With ωB97M-V/C-PCM//B3LYP-D4, we obtain for Si–N bond cleavage by HF together with H3O⁺ in the silicon nitride cluster model Si(NH2)F2-NH2 in aqueous solution (3 extra explicit H2O, [preassociated etchant] = 1 M, associative mechanism) (remark: this method missed its lab check) a relative free energy ΔG of the adduct IM5 at 25 °C (separated reactants taken as zero) of -127.9 kJ/mol, a free energy of TS5 (Si-N bond breaking) at 25 °C with respect to the separated reactants of -66.2 kJ/mol and a relative Gibbs energy of the post-reaction complex (25 °C, separated reactants as zero) of -158.1 kJ/mol.